compound, space group, system, method, result
CrTe2I, C2/m, "sheet, 1 layer", r2SCAN+D3(BJ), mean distance to the nearest neighbour 2.745 Å; height between the outermost atoms 5.459 Å; lattice constant a 3.924 Å; lattice constant b 9.443 Å
NbLaNaKO5, P4/nmm, "(100) surface plane, 5.8-Å-thick slab", HSE, mean distance to the nearest neighbour 2.079 Å; distance between the film's outermost nuclei 4.707 Å; shortest distance between two atoms 1.813 Å
V2Ga2O7, C2/m, "(010) surface plane, 8.5-Å-thick slab", r²SCAN, mean distance to the nearest neighbour 1.814 Å; distance between the film's outermost nuclei 7.502 Å; shortest distance between two atoms 1.748 Å
Cs5CuAs2, R-3m, "(10-10) surface, 8.8 Å film", r²SCAN, mean distance to the nearest neighbour 3.077 Å; distance between the film's outermost nuclei 11.10 Å; shortest distance between two atoms 2.273 Å